PET-OMAD-S (machine-learned potential) gives cubic AsBi3Rh4Ti4 (P-43m, No. 215) an incompressibility of 136 GPa.
rev-vdW-DF2 predicts that monoclinic Al2SSe (P21/m, No. 11) has an incompressibility of 31 GPa.
DFT-PBEsol gives Sr2NiAu (P63/mmc) an incompressibility of 28 GPa.
DFT-PBEsol gives Zn2SiSe4 (Fd-3m) (on the lattice of Ni2SiSe4) an incompressibility of 126 GPa.